First-principles data

compound; system; functional; remark; ¹⁷O a_iso [MHz]; smallest-magnitude principal component of the oxygen-17 hyperfine interaction [MHz]; ¹⁷O hyperfine principal value (intermediate in magnitude) [MHz]; largest-magnitude principal value of the ¹⁷O hyperfine tensor [MHz]
reduced-density amorphous InGaZnO4 (ρ = 5.24 g cm⁻³); "O atom (neighbours Ga at 1.84 Å (which has 3 O), Zn at 1.99 Å (4 O), In at 2.06 Å (6 O); 3.07 Å from the defect) at an O vacancy holding one H (charge 0; as H on metal; the missing O was bonded to 1 Ga and 2 Zn; nearest metals Ga at 1.8 Å, Zn at 1.9 Å, Zn at 2.1 Å, Zn at 2.8 Å and Zn at 3.8 Å)"; HSE06 on r2SCAN geometries; "not checked against measurements; a learned potential made the glass; it may ionize in a larger cell; this form is never the stable one in HSE06"; -65.0; -45.0; -46.0; -103